Simulation summary

Compound & Symmetry & Theory & Result \\
\hline
TaNb3Ru6 & P21/m & r²SCAN & bulk resistivity times mean free path along the axis where the product is largest 24.2 ×10⁻¹⁶ Ω m² \\
Ba2Pd2Ag & Immm & r²SCAN & bulk resistivity times mean free path along the axis where the product is largest 45.6 ×10⁻¹⁶ Ω m² \\
Fe2Co5AlB2 & #127 & r²SCAN & bulk resistivity times mean free path along the axis where the product is largest 27.7 ×10⁻¹⁶ Ω m²; transport spin polarisation 72 % \\
Pt2Au13 & P-1 & r²SCAN & bulk resistivity times mean free path along the axis where the product is largest 15.3 ×10⁻¹⁶ Ω m² \\
Sc3ZrRu & #12 & r²SCAN & bulk resistivity times mean free path along the axis where the product is largest 46.3 ×10⁻¹⁶ Ω m² \\
YScCo2Ge2 & #164 & r²SCAN & bulk resistivity times mean free path along the axis where the product is largest 29.3 ×10⁻¹⁶ Ω m²; transport spin polarisation 32 % \\
Pd3SbTe & #26 & r²SCAN & bulk resistivity times mean free path along the axis where the product is largest 37.1 ×10⁻¹⁶ Ω m² \\
Y3RuIn2 & Cmmm & r²SCAN & bulk resistivity times mean free path along the axis where the product is largest 30.9 ×10⁻¹⁶ Ω m² \\